Computed values

Formula & Space group & Method & Remark & Result \\
\hline
NiCO4 & P21 & r²SCAN+U and HSE06 & signs depend on the cell's orientation & piezoelectric constant e$_{14}$ 0.00 C/m2; piezoelectric constant e$_{16}$ -0.06 C/m2; piezoelectric constant e$_{21}$ -0.13 C/m2; piezoelectric constant e$_{22}$ -0.03 C/m2; piezoelectric constant e$_{23}$ -0.21 C/m2; piezoelectric constant e$_{25}$ 0.02 C/m2 \\
CdZnTeSe & Cc & r²SCAN+rVV10 and r²SCAN & signs depend on the cell's orientation & piezoelectric constant e$_{31}$ -0.07 C/m2; piezoelectric constant e$_{32}$ 0.08 C/m2; piezoelectric constant e$_{33}$ 0.00 C/m2; piezoelectric constant e$_{35}$ 0.02 C/m2 \\
trigonal SrBr$_2$·6H$_2$O & P321, No. 150 & r²SCAN+rVV10 and r²SCAN & signs depend on the cell's orientation & piezoelectric constant e$_{11}$ 0.01 C/m2; piezoelectric constant e$_{14}$ -0.03 C/m2 \\
monoclinic Y$_{15}$GdO$_{24}$ & C2, No. 5 & r²SCAN and HSE06 & signs depend on the cell's orientation & piezoelectric constant e$_{34}$ 0.01 C/m2; piezoelectric constant e$_{36}$ 0.00 C/m2 \\
AlCr5Se8 & F-43m & r²SCAN and HSE06 & signs depend on the cell's orientation & piezoelectric constant e$_{14}$ -0.07 C/m2 \\
monoclinic ZnCr$_2$O$_7$ (zinc bichromate) & P2$_1$, No. 4 & r²SCAN & signs depend on the cell's orientation & piezoelectric constant e$_{34}$ -0.09 C/m2; piezoelectric constant e$_{36}$ 0.04 C/m2 \\
Hg3AsS4Br & P63mc & r²SCAN & signs depend on the cell's orientation & piezoelectric constant e$_{15}$ -0.02 C/m2; piezoelectric constant e$_{31}$ 0.05 C/m2; piezoelectric constant e$_{33}$ 0.24 C/m2 \\
rhombohedral Sc$_2$Zn$_2$O$_5$ & R3m, No. 160 & r²SCAN & signs depend on the cell's orientation & piezoelectric constant e$_{15}$ -0.02 C/m2; piezoelectric constant e$_{22}$ 0.02 C/m2; piezoelectric constant e$_{31}$ -0.09 C/m2; piezoelectric constant e$_{33}$ 0.16 C/m2 \\
PtBe5 & F-43m & r²SCAN & signs depend on the cell's orientation & piezoelectric constant e$_{14}$ 0.17 C/m2 \\
Ba3MgMo2O9 & C2 & r²SCAN+U and HSE06 & signs depend on the cell's orientation & piezoelectric constant e$_{14}$ 0.18 C/m2; piezoelectric constant e$_{16}$ -0.10 C/m2; piezoelectric constant e$_{21}$ -0.58 C/m2; piezoelectric constant e$_{22}$ -0.18 C/m2; piezoelectric constant e$_{23}$ -1.04 C/m2; piezoelectric constant e$_{25}$ 0.28 C/m2 \\
Na3SbO3 & I-43m & r²SCAN & signs depend on the cell's orientation & piezoelectric constant e$_{14}$ -0.04 C/m2 \\
tetragonal CrLuO$_4$ & I4$_1$22, No. 98 & r²SCAN+U and HSE06 & signs depend on the cell's orientation & piezoelectric constant e$_{14}$ -0.13 C/m2 \\
monoclinic InCuTeS & Cc, No. 9 & r²SCAN+rVV10 and r²SCAN & signs depend on the cell's orientation & piezoelectric constant e$_{31}$ 0.15 C/m2; piezoelectric constant e$_{32}$ -0.16 C/m2; piezoelectric constant e$_{33}$ 0.01 C/m2; piezoelectric constant e$_{35}$ -0.01 C/m2 \\
ZnIn2Te2S2 & P1 & r²SCAN+rVV10 and r²SCAN & signs depend on the cell's orientation & piezoelectric constant e$_{21}$ 0.02 C/m2; piezoelectric constant e$_{22}$ -0.01 C/m2; piezoelectric constant e$_{23}$ 0.01 C/m2; piezoelectric constant e$_{24}$ 0.05 C/m2; piezoelectric constant e$_{25}$ 0.18 C/m2; piezoelectric constant e$_{26}$ 0.03 C/m2 \\
monoclinic TeS$_2$ (tellurium disulfide) & C2, No. 5 & r²SCAN+rVV10 and r²SCAN & signs depend on the cell's orientation & piezoelectric constant e$_{34}$ -0.34 C/m2; piezoelectric constant e$_{36}$ 0.06 C/m2 \\
triclinic V$_3$NiO$_8$ & P1, No. 1 & r²SCAN+U and HSE06 & signs depend on the cell's orientation & piezoelectric constant e$_{21}$ 0.64 C/m2; piezoelectric constant e$_{22}$ 0.28 C/m2; piezoelectric constant e$_{23}$ -0.21 C/m2; piezoelectric constant e$_{24}$ 0.21 C/m2; piezoelectric constant e$_{25}$ -0.11 C/m2; piezoelectric constant e$_{26}$ -0.01 C/m2 \\
ZnMo2O7 & P21 & r²SCAN & signs depend on the cell's orientation & piezoelectric constant e$_{14}$ -0.12 C/m2; piezoelectric constant e$_{16}$ -0.08 C/m2; piezoelectric constant e$_{21}$ -0.02 C/m2; piezoelectric constant e$_{22}$ -0.61 C/m2; piezoelectric constant e$_{23}$ -0.22 C/m2; piezoelectric constant e$_{25}$ 0.00 C/m2 \\
tetragonal ZnSrBaN$_2$ & I4mm, No. 107 & r²SCAN & signs depend on the cell's orientation & piezoelectric constant e$_{15}$ 0.21 C/m2; piezoelectric constant e$_{31}$ 0.40 C/m2; piezoelectric constant e$_{33}$ -0.41 C/m2 \\
monoclinic Cd$_2$Si$_2$AsP$_3$ & C2, No. 5 & r²SCAN & signs depend on the cell's orientation & piezoelectric constant e$_{14}$ -0.08 C/m2; piezoelectric constant e$_{16}$ -0.05 C/m2; piezoelectric constant e$_{21}$ -0.15 C/m2; piezoelectric constant e$_{22}$ 0.01 C/m2; piezoelectric constant e$_{23}$ 0.16 C/m2; piezoelectric constant e$_{25}$ 0.08 C/m2 \\
monoclinic Al$_2$Zn$_2$S$_5$ & P2$_1$, No. 4 & r²SCAN & signs depend on the cell's orientation & piezoelectric constant e$_{14}$ 0.00 C/m2; piezoelectric constant e$_{16}$ 0.12 C/m2; piezoelectric constant e$_{21}$ 0.11 C/m2; piezoelectric constant e$_{22}$ -0.25 C/m2; piezoelectric constant e$_{23}$ 0.12 C/m2; piezoelectric constant e$_{25}$ 0.00 C/m2 \\
triclinic V$_7$TiO$_{12}$ & P1, No. 1 & r²SCAN+U and HSE06 & signs depend on the cell's orientation & piezoelectric constant e$_{21}$ -0.53 C/m2; piezoelectric constant e$_{22}$ -0.64 C/m2; piezoelectric constant e$_{23}$ -0.05 C/m2; piezoelectric constant e$_{24}$ -0.05 C/m2; piezoelectric constant e$_{25}$ 1.06 C/m2; piezoelectric constant e$_{26}$ 0.59 C/m2 \\
Cu2FeSiSe4 & I-42m & r²SCAN and PBEsol+U & signs depend on the cell's orientation & piezoelectric constant e$_{14}$ 0.10 C/m2; piezoelectric constant e$_{36}$ -0.08 C/m2 \\
huntite-type YGa3(BO3)4 & R32 & r²SCAN & signs depend on the cell's orientation & piezoelectric constant e$_{11}$ 0.94 C/m2; piezoelectric constant e$_{14}$ -0.32 C/m2 \\
Ba2AuP & R3m & r²SCAN+rVV10 and r²SCAN & signs depend on the cell's orientation & piezoelectric constant e$_{15}$ -0.03 C/m2; piezoelectric constant e$_{22}$ -0.03 C/m2; piezoelectric constant e$_{31}$ 0.07 C/m2; piezoelectric constant e$_{33}$ -0.18 C/m2 \\
monoclinic SrGeS$_2$ & Pm, No. 6 & r²SCAN & signs depend on the cell's orientation & piezoelectric constant e$_{31}$ -0.15 C/m2; piezoelectric constant e$_{32}$ -0.05 C/m2; piezoelectric constant e$_{33}$ -0.23 C/m2; piezoelectric constant e$_{35}$ -0.26 C/m2 \\
half-Heusler BiMgLi & - & r²SCAN+rVV10 and r²SCAN & signs depend on the cell's orientation & piezoelectric constant e$_{14}$ 0.03 C/m2 \\
Nd$_{3}$CuGeS$_{7}$ & #173 & r²SCAN & signs depend on the cell's orientation & piezoelectric constant e$_{14}$ -0.06 C/m2; piezoelectric constant e$_{15}$ -0.22 C/m2; piezoelectric constant e$_{31}$ -0.42 C/m2; piezoelectric constant e$_{33}$ 1.01 C/m2 \\
monoclinic AgBO$_2$ (silver metaborate) & Cc, No. 9 & r²SCAN & signs depend on the cell's orientation & piezoelectric constant e$_{11}$ 0.05 C/m2; piezoelectric constant e$_{12}$ -0.15 C/m2; piezoelectric constant e$_{13}$ 0.12 C/m2; piezoelectric constant e$_{15}$ 0.00 C/m2; piezoelectric constant e$_{24}$ -0.06 C/m2; piezoelectric constant e$_{26}$ -0.06 C/m2 \\
hexagonal InYSeS & P$\bar{6}$m2, No. 187 & r²SCAN+rVV10 and r²SCAN & signs depend on the cell's orientation & piezoelectric constant e$_{22}$ -0.15 C/m2 \\
HgZnSe2 & Cm & r²SCAN+rVV10 and r²SCAN & signs depend on the cell's orientation & piezoelectric constant e$_{31}$ 0.05 C/m2; piezoelectric constant e$_{32}$ -0.22 C/m2; piezoelectric constant e$_{33}$ 0.12 C/m2; piezoelectric constant e$_{35}$ -0.19 C/m2 \\
rhombohedral CaFe$_2$Ti$_2$P$_6$O$_{24}$ & R3, No. 146 & r²SCAN+U and HSE06 & signs depend on the cell's orientation & piezoelectric constant e$_{11}$ 0.07 C/m2; piezoelectric constant e$_{14}$ -0.48 C/m2; piezoelectric constant e$_{15}$ 0.14 C/m2; piezoelectric constant e$_{22}$ -0.16 C/m2; piezoelectric constant e$_{31}$ -0.19 C/m2; piezoelectric constant e$_{33}$ -0.05 C/m2 \\
orthorhombic SrGe$_6$N$_8$ & Imm2, No. 44 & r²SCAN & signs depend on the cell's orientation & piezoelectric constant e$_{15}$ -1.45 C/m2; piezoelectric constant e$_{24}$ 0.06 C/m2; piezoelectric constant e$_{31}$ -1.10 C/m2; piezoelectric constant e$_{32}$ -0.11 C/m2; piezoelectric constant e$_{33}$ -1.36 C/m2 \\